{"compound": "intermetallic RuAl", "space_group": "No. 221", "system": "Sb diffusion by exchange with a vacancy, from substitutional Sb on the Ru sublattice plus an Ru vacancy, the most stable pair having Sb on an Al site", "method": "RPBE on r²SCAN geometries", "remark": "not checked against measurements; may not be converged with the cell's size; the host rearranges differently round the pair and the lone vacancy", "solute-vacancy binding energy (positive if they attract) [eV]": 0.58}
{"compound": "Pd(100) with one Pd atom 1.9 Å below the surface replaced by Sc", "method": "RPBE on rescaled rev-vdW-DF2 geometries", "remark": "the same calculation in rev-vdW-DF2 missed its lab check on pure metals", "substitution energy (Sc taken from solid Sc, Pd returned to solid Pd) [eV]": -3.81, "segregation energy (from the like site 3.9 Å deep, negative if this site is favored) [eV]": -0.20}
{"compound": "chromium-doped HfO2 in the polar Pca2_1 phase, Cr on 12.5% of cation sites with compensating V_O on 3.12% of O sites", "system": "cell and ions relaxed to zero stress, single Hf28Cr4O62 SQS cell", "method": "r²SCAN+rVV10", "mean polar displacement of the anions from their fluorite sites [Å]": 0.247}
{"compound": "diamond-cubic Ge", "system": "Mn in an interstitial position (Mn_i), at the measured lattice, charge +1, spin 2, about C3v symmetry, nucleus: Ge with 4 Ge at 2.43 to 2.53 Å and 1 Mn at 2.88 Å, 2.88 Å from the atom with the most spin, mean of 3 alike", "method": "PBEsol on HSE06 geometries", "remark": "the isotropic part lacks core polarization", "isotropic ⁷³Ge hyperfine coupling a [MHz]": -1.49, "axial ⁷³Ge hyperfine coupling b (A∥ = a + 2b) [MHz]": 0.14}
{"compound": "hydroxylated (-111) surface of monoclinic HfO2 with 2.3 terminal and 2.3 bridging OH groups per nm²", "system": "surface Hf atom (bonded to 6 O, and to Cl of the adsorbate; 1.9 Å below the adsorbate-free surface's top heavy atom; one of 2 alike) beside intact adsorbed SnCl4, coverage 0.76 × 10¹⁴ cm⁻²", "method": "r²SCAN+rVV10", "remark": "a bond of the surface opens", "shortest bond length Hf-O [Å]": 2.01, "longest bond length Hf-O [Å]": 2.26, "bond length Hf-Cl (to the adsorbate) [Å]": 2.92}
{"compound": "Mo(CO)6 on alpha-cristobalite SiO2(101) bearing 4.9 surface F per nm²", "system": "molecularly adsorbed at 0.61 per nm²", "method": "HSE06-D3//r²SCAN+rVV10", "remark": "not checked against measurements", "adsorption energy (negative if bound) [eV]": -0.55}
{"compound": "Re adatom on a free-standing 1H-WSe2 monolayer with two neighbouring V_Se2 column vacancies, top and bottom Se missing in each", "system": "as adsorbed", "method": "r²SCAN+rVV10", "remark": "this method missed its lab check", "distance from the sheet's mid-plane [Å]": 1.21}
{"compound": "wurtzite OZn", "space_group": "No. 186", "system": "S on the O site neighboring Cu on the Zn site (S_O–Cu_Zn), charge +2, spin 1/2, about C1 symmetry, nucleus: O with 4 Zn at 1.94 to 1.98 Å, 4.84 Å from the atom with the most spin", "method": "r²SCAN on HSE06 geometries", "quadrupole coupling eQVzz/h of ¹⁷O [MHz]": 0.81, "net spin on the atom (in its Voronoi cell) [electrons]": 0.017}
{"compound": "TiC", "space_group": "Fm-3m", "system": "Sb on C's site", "method": "optB86b-vdW on r²SCAN geometries", "remark": "not checked against measurements", "solution energy (against bulk Sb and diamond) [eV]": 6.41}
{"compound": "a-In–Ga–Zn–O with cation ratio In:Ga:Zn = 2:1:3", "system": "O atom (neighbours Zn at 2.10 Å (which has 5 O), In at 2.19 Å (5 O), In at 2.21 Å (5 O), In at 2.48 Å (6 O), In at 2.53 Å (6 O)), defect-free, melt-quenched sample 7", "method": "LAK ΔSCF on r²SCAN geometries", "remark": "not checked against measurements; a learned potential made the glass", "core-level O 1s binding-energy shift (relative to its element's mean in the defect-free film) [eV]": -0.09}
{"compound": "bixbyite In2O3", "space_group": "No. 206", "system": "Si on the In site neighboring Si on the In site (Si_In–Si_In), charge +2, C1 symmetry, atom: the defect's Si with the shorter distance to its nearest O, with 4 O as neighbours", "method": "r²SCAN", "remark": "further local modes may be missing", "on-site force constant (stiffest axis, with all other atoms held) [eV/Å²]": 34.9, "on-site force constant (middle axis, with all other atoms held) [eV/Å²]": 33.9, "on-site force constant (softest axis, with all other atoms held) [eV/Å²]": 30.1}
{"compound": "pristine Nb(110)", "system": "ordered monolayer of the phosphonic acid C18H39O3P (R-PO(OH)2 → RPO3H* + ½ H2, R = octadecyl), molecules packed at 3.72 per nm², 2 to a cell", "method": "rev-vdW-DF2", "remark": "this kind of calculation missed its lab check; such changes were mostly too negative", "change in work function on coating [eV]": -2.00}
{"compound": "the reaction CH3C(O)CHCCCH* → CH2C(O)CHCCCH* + H* on Rh(100)", "method": "RPBE//rev-vdW-DF2", "remark": "not checked against measurements", "reaction energy (each species adsorbed separately) [eV]": 0.00}
{"compound": "amorphous In-Ga-Zn oxide (In:Ga:Zn = 1:1:2)", "system": "H atom (neighbours Zn at 1.70 Å (which has 3 O), Zn at 1.75 Å (4 O); nearest O at 2.58 and 2.83 Å) at an O vacancy with one H 4.8 Å away (charge -1; as H on metal; the missing O was bonded to 1 In and 2 Zn; the metals nearest to the vacant site are In at 1.4 Å, Zn at 2.0 Å, Zn at 2.5 Å, Zn at 3.1 Å and Zn at 3.3 Å)", "method": "r²SCAN", "remark": "such values missed their lab check, which had only other elements; a learned potential made the glass; metals trap two of the electrons, and in HSE06 such forms are almost never as stable as charge +1", "quadrupole coupling C_Q of ²H [MHz]": -0.036, "field-gradient asymmetry η": 0.70}
{"compound": "reaction Al(C2H5)(hfac)* → Al(hfac)* + C2H5* on Al/Cu-terminated η2-CuAl(001) (axes b < c < a)", "system": "hfac: hexafluoroacetylacetonate", "method": "rev-vdW-DF2", "Al-C distance in the transition state (breaking bond) [Å]": 2.26, "magnitude of the transition state's imaginary frequency (rigid slab) [cm-1]": 181, "net Bader charge on the adsorbate in the transition state [e]": -1.36, "zero-point correction to the forward barrier [eV]": -0.06}
{"compound": "Si(100)-(2×1) with the dangling bond of every dimer atom saturated by one Cl", "system": "C atom (in C4H11N; bonded to 3 H and C; one of 3 alike) of reacted tBuNH2 (bonded to the surface, from which Cl came loose), coverage 0.85 × 10¹⁴ cm⁻²", "method": "r²SCAN on r²SCAN+rVV10 geometries", "remark": "other products may be lower", "Bader charge of C (ground state) [e]": 0.08, "Bader charge of C (with the core hole, counting its charge) [e]": -1.14, "adsorbate's gain of Bader electrons with the core hole (which overstates the charge transfer)": 0.13, "range of the initial-state C 1s shifts over the like atoms (highest less lowest) [eV]": 0.25}
{"compound": "amorphous In-Ga-Zn oxide (In:Ga:Zn = 1:4:1)", "system": "Ga atom (bonded to 4 O at 1.82 to 1.88 Å) (the 2nd highest in coupling of 3 such), defect-free, quenched sample 4", "method": "r²SCAN with semicore states", "remark": "such values missed their lab check; a learned potential made the glass", "quadrupole coupling C_Q of ⁷¹Ga [MHz]": 17.8}
{"compound": "Ge_2Si≡Ge• defect near the interface of SiO2 on unstrained Si0.25Ge0.75(001)", "system": "0.5 Å into the Si0.25Ge0.75 from interface 2, total charge 0, reaction: Ge-H → bare Ge + H in a nearby bond", "method": "r²SCAN", "remark": "one path at one site in one model; more than one step, with one saddle converged; the same calculation in HSE06 missed its lab check", "forward barrier [eV]": 2.04, "reverse barrier [eV]": 0.71}
{"compound": "O vacancy near the interface in ZrO2/SiO2/Si(001)", "system": "a-ZrO2 region, 4.7 Å from interface 3 (second interface of SiO2 with ZrO2), 3-fold coordinated to Zr", "method": "TASK", "remark": "one site in one model; not converged with the cell's size; the same calculation in HSE06 missed its lab check", "effective correlation energy U (charge 0) [eV]": 0.45}
{"compound": "CH3C(CH2)NCCH3(ads) → CH3CNC(CH2)CH2(ads) + H(ads) on CoSi2(110) with mixed Co/Si termination", "method": "rev-vdW-DF2", "remark": "this method missed its lab check; the surface itself rearranges", "activation barrier from the adsorbed reactant [eV]": 0.63}
{"compound": "α-Al2O3", "space_group": "R-3c", "system": "Hf on Al's site next to Zn on Al's site, in its lowest form at each charge", "method": "DD-r²SCAN", "remark": "not checked against measurements", "relaxation volume (charge +1, Fermi level at the valence band top) [Å³]": 15.7, "relaxation volume (charge +1, Fermi level at the conduction band bottom) [Å³]": 23.8}
{"compound": "HfN", "space_group": "Fm-3m", "system": "Ga on Hf's site", "method": "optB86b-vdW on r²SCAN geometries", "remark": "not checked against measurements", "solution energy (against bulk Ga and bulk Hf) [eV]": 4.37}
{"compound": "pristine Cu(110)", "system": "surface Cu atom (bonded to 7 Cu, and to C of the adsorbate; 0.1 Å above the adsorbate-free surface's top heavy atom) beside the adsorbed product of the step AlMe3 → AlMe2* + Me*, coverage 0.93 × 10¹⁴ cm⁻²", "method": "r²SCAN on r²SCAN+rVV10 geometries", "remark": "the product may have lower forms", "Bader charge of Cu (ground state) [e]": 0.17, "Bader charge of Cu (with the core hole, counting its charge) [e]": 0.65}
{"compound": "Al(CH3)2Cl* → Al(CH3)Cl* + CH3* on CH2CHCH2-precovered (3.2 nm⁻²) Al/Ni-terminated NiAl(110)", "system": "supercell area of 0.94 nm²", "method": "rev-vdW-DF2", "remark": "the barrier may be too high, as the path starts above the reactants' lowest state; the saddle has no imaginary mode on a rigid slab", "Al-C distance in the transition state (breaking bond) [Å]": 2.98, "net Bader charge on the adsorbate in the transition state [e]": 0.15, "zero-point correction to the forward barrier [eV]": 0.01}
{"compound": "homogeneous gas reaction IrF6 + GeH3 → IrF5 + GeH3F (abstraction route)", "method": "CCSD(T)//ωB97X-D3(BJ)", "remark": "the same calculation in ωB97M-V missed its lab check on transition metals' reaction enthalpies; a ground state's spin is unsure; strong spin-orbit coupling is left out", "reaction enthalpy at 298 K [kJ/mol]": -215.7}
{"compound": "p(2×1)-O/Mo(110) (0.5 ML, threefold hollow)", "system": "O atom (in C12H10Co2O6; bonded to C; one of 5 alike) of reacted dicobalt hexacarbonyl tert-butylacetylene (rearranged), coverage 0.55 × 10¹⁴ cm⁻²", "method": "RPBE ΔSCF on r²SCAN+rVV10 geometries", "remark": "not checked against measurements; other products may be lower", "core-level O 1s binding-energy shift (relative to O bonded to C in gaseous CCTBA, after adding the adsorbate-free surface's work function) [eV]": -2.01}
{"compound": "a-In–Ga–Zn–O with cation ratio In:Ga:Zn = 1:3:2", "system": "O atom (neighbours Zn at 1.83 Å (which has 4 O), Ga at 1.83 Å (4 O), Zn at 1.92 Å (4 O); 2.37 Å from the defect) at an O vacancy with one H 2.6 Å away (charge -1; as H on metal; the missing O was bonded to 1 Ga and 3 Zn; the metals nearest to the vacant site are Ga at 1.5 Å, Zn at 1.7 Å, Zn at 1.8 Å, Zn at 3.0 Å and Ga at 3.3 Å)", "method": "r²SCAN", "remark": "such values missed their lab check; a learned potential made the glass; metals trap two of the electrons, and in HSE06 such forms are almost never as stable as charge +1", "quadrupole coupling C_Q of ¹⁷O [MHz]": 5.67, "field-gradient asymmetry η": 0.52}
{"compound": "copper oxide Cu2O", "space_group": "No. 224", "system": "interstitial S diffusion, path: the lowest for long-range travel, charge 0", "method": "r²SCAN", "remark": "a rival form or path lies close; the supercell may bias an open shell's anisotropy; an unconfirmed saddle; depends on the cell's size; not checked against measurements", "migration barrier at -2% biaxial strain in the (001) plane in the most favourable orientation [eV]": 0.753}
{"compound": "cubic O3Y2", "system": "O vacancy defect neighboring Hf on the Y site (Vac_O–Hf_Y), ground-state configuration in each charge state", "method": "HSEsol", "remark": "not checked against measurements", "relaxation volume (charge -1, Fermi level at the valence band top) [Å³]": -0.3, "relaxation volume (charge -1, Fermi level at the conduction band bottom) [Å³]": -4.6, "slope of the formation energy with tensile biaxial strain in the (001) plane (charge -1, Fermi level at the valence band top, minimum over orientations) [meV/%]": -6, "slope of the formation energy with tensile biaxial strain in the (001) plane (charge -1, Fermi level at the valence band top, maximum over orientations) [meV/%]": 13, "slope of the formation energy with tensile strain under uniaxial stress along [110] (charge -1, Fermi level at the valence band top, minimum over orientations) [meV/%]": -30, "slope of the formation energy with tensile strain under uniaxial stress along [110] (charge -1, Fermi level at the valence band top, maximum over orientations) [meV/%]": 40}
{"compound": "Cu at the Σ5 (310)[001] symmetric tilt grain boundary in bcc Ta", "system": "substituting on the most compressed Ta site, one solute atom per 1.04 nm²", "method": "r²SCAN", "remark": "this method missed its lab check", "segregation energy from a substitutional site in bulk Ta (negative if bound) [eV]": -0.14}
{"compound": "amorphous InGaZnO4", "system": "O atom (bonded to 3 Ga; 2.86 Å from the defect) at interstitial H (charge +1; as a hydroxyl; nearest metals Ga at 2.5 Å, Ga at 2.5 Å, In at 2.8 Å, In at 2.8 Å and Ga at 3.2 Å)", "method": "r²SCAN", "remark": "such values missed their lab check; a learned potential made the glass; includes a lasting rearrangement of the glass", "quadrupole coupling C_Q of ¹⁷O [MHz]": 5.03, "field-gradient asymmetry η": 0.14}
{"compound": "clean (100) surface of TiN", "system": "surface Ti atom (bonded to 5 N, and to Cl of the adsorbate; level with the adsorbate-free surface's top heavy atom; one of 4 alike) beside intact adsorbed SnCl4, coverage 0.86 × 10¹⁴ cm⁻²", "method": "RPBE ΔSCF on r²SCAN+rVV10 geometries", "remark": "its lab check passed, but had no case like this", "core-level Ti 2p3/2 binding-energy shift (relative to the substrate's own line) [eV]": 0.23}